With r2SCAN+rVV10, we obtain for CaMgSnTe3 (P3m1) a bulk modulus of 46 GPa. Calculations on HgCdZn2Te4 (I-4) with r2SCAN+rVV10 yield a calculated minimum direct band gap of 0.95 eV. With DFT (r2SCAN), we obtain for the (10-13) face of Fe2Co (P-3m1) a work function φ of 4.51 eV. With DFT (r2SCAN), we obtain for Lu2AgZn (Fm-3m) a bulk modulus of 79 GPa. Calculations on Na6HgTe3 (I4/mmm) with DFT (r2SCAN) yield a clamped-ion permittivity ε∞ computed with the r2SCAN functional of 5.51. Calculations on the (110) face of MgScVO4 (P4122) with RPBE yield a DFT-RPBE adsorption energy E_ads of N of 0.52 eV. Calculations on SrLuMgGa2S6F (P312) with r2SCAN+rVV10 yield a ρ_calc of 3.91 g cm⁻³, an energy relative to competing phases of 148 meV/atom and a cohesion energy of 4.59 eV atom⁻¹. Calculations on antimony at the tellurium position (SbTe) in KMg2HTe2 (P4/mmm) with the study of a defect in HSE06 (with r2SCAN+rVV10's lattice and size correction) yield a donor level below the CBM (HSE06) of 2.26 eV, an acceptor transition level of the defect above the valence band maximum (HSE06) of 0.83 eV and a deepest defect transition level measured from the nearer of the VBM and CBM (HSE06) of 0.83 eV. With DFT (r2SCAN), we obtain for NaYBi2MgI12 (P312) a ρ_calc of 4.68 g cm⁻³, an energy relative to competing phases of 1 meV/atom and a cohesion energy of 2.59 eV atom⁻¹. With DFT (r2SCAN), we obtain for Nb10ZnAl4 (P42/mnm) a shear modulus μ of 88 GPa and a Young's modulus of elasticity of 224 GPa. With DFT (r2SCAN), we obtain for CsNaLiAlO3 (Cc) a calculated E_gap of 4.02 eV. With r2SCAN+rVV10, we obtain for the (01-1) face of TaNbO5 (P-1) a surface energy γ of 1.36 J/m². Calculations on BiGeBO5 (P31) with DFT (r2SCAN) yield a bulk modulus of 135 GPa. Calculations on YMg2Ni (Cmcm) with DFT (r2SCAN) yield a formation energy of -0.22 eV atom⁻¹. Calculations on the (001) face of Na4W11Si18 (P4/nmm) with r2SCAN+rVV10 yield a work function φ of 3.12 eV. Calculations on the (010) face of In2Mo3O12 (C2/c) with DFT (r2SCAN) yield a VBM depth below vacuum of 8.50 eV.